Computed values

Q: What does PET-OMat-S (machine-learned potential) give for Ru₂CoNi₃ (P3m1)?
A: The arithmetic mean of the Voigt and Reuss shear moduli is 97.09 GPa, the VRH Young's modulus is 253.8 GPa, the elastic stiffness coefficient c11 is 370.6 GPa, the elastic stiffness coefficient c12 is 162.8 GPa, the elastic stiffness coefficient c13 is 131.0 GPa and the elastic stiffness coefficient c33 is 381.8 GPa.

Q: What does HSE06 give for Zr₂PtSi₂(100) surface (P4/mbm) (12.7 Å thick film) (remark: doubtful: it includes the strain energy of another functional's geometry)?
A: The specific surface energy is 2.1 J m⁻².

Q: What does r²SCAN+SOC give for HfTi₂C(100) surface (Cmmm) (11.4 Å thick film)?
A: The specific surface energy is 2.0 J m⁻².

Task: estimate the HISS result for V₅Co (Cmmm).
Answer: mean density of states in a window of roughly ±0.2 eV centred on EF 0.520 states/eV per atom

Q: What does PBEsol give for the neutral Cuᵢ defect in LaCu₄AsP₂ (P4/nmm) (supercell size: 32 atoms)?
A: The mean density of states in a window of roughly ±0.4 eV centred on EF is 0.173 states/eV per atom.

Task: estimate the OFR2 result for the Ga_{Si} defect (next to 1 Hf, 5 Si, 1 Ta and 3 V) in HfTaVSi₆ (P2) (1 in every 24 substituted).
Answer: mean density of states in a window of roughly ±0.4 eV centred on EF 0.296 states/eV per atom

Task: estimate the PBEsol result for a neutral C vacancy (next to 3 Mo and 3 Zr) in Ti2ZrMoC4 (R3m) (32-atom cell) (remark: doubtful: the average over energy may be far from the value at the Fermi level itself, and can even change the other way).
Answer: mean density of states in a window of roughly ±0.4 eV centred on EF 0.286 states/eV per atom

Task: estimate the r2SCAN result for the (110) surface of Mg2RhAu (P4/mmm) (9.1 Å film).
Answer: mean density of states in a window of roughly ±0.2 eV centred on EF 0.377 states/eV per atom

Task: estimate the r²SCAN+D3(BJ) result for GaS₂ (P-1).
Answer: reciprocal of the direction-averaged inverse hole effective mass 2.337 m_0

Task: estimate the PBEsol result for WRu₃CoSi₅(110) surface (P4mm) (8.2 Å thick film).
Answer: specific surface energy 1.7 J m⁻²

Q: What does LDA give for Zr₃GeO(110) surface (Cmcm) (10.1 Å thick film)?
A: The calculated band gap is 0.0 eV.

Q: What does r2SCAN give for a thin (001)-oriented layer of NiHfAs₂ (approximately 13 Å thick, indexed in the ordered unit cell, with P on the outermost As sites)?
A: The mean density of states in a window of roughly ±0.2 eV centred on EF is 0.443 states/eV per atom.